Computed values

HfVSi2 [Cmmm] | PET-OMat-S (machine-learned potential) | formation energy -0.30 eV/atom
Pb₃Cd₃STe₅ [Pmmm, no. 47] | PBE | formation energy -0.30 eV/atom
ordered CdSe₀.₅Te₀.₅ [R-3m, no. 166] | PET-OMAD-S (machine-learned potential) | formation energy -0.35 eV/atom
InBaH₃ [Pm-3m, no. 221] | PBEsol | formation energy -0.10 eV/atom
Na4AsI [I4/mmm] | PBE | formation energy -0.53 eV/atom
KGaF₄ [I-4m2, no. 119] | LDA (remark: doubtful: it includes the strain energy of another functional's geometry) | formation energy -2.81 eV/atom
GeTi3C3Sn [Pmmm] | PBEsol | formation energy 0.12 eV/atom
ε-GaTe [P-6m2] | LDA | formation energy -0.31 eV/atom; vs measured: GaTe (C2/m): formation enthalpy -78.8 kJ/mol (298 K, calorimetry)
LiCuF2 [P4/mmm] | PBEsol | formation energy -1.78 eV/atom
MgZnSc₄O₈ [F-43m, no. 216] | PBEsol | formation energy -3.19 eV/atom
Cu₃Ni [Pm-3m, no. 221] | MACE-MPA-0 (machine-learned potential) | formation energy 0.01 eV/atom
NiAs-type TiTe [P63/mmc] | r2SCAN (remark: doubtful: it includes the strain energy of another functional's geometry) | formation energy -0.68 eV/atom